Simulation summary

Formula	Space group	Method	Crystal density [g/cm3]	Cohesion energy [eV per atom]	D(EF) [per eV per atom]
V2Be3Si	R-3m	r²SCAN	4.28	4.69	0.10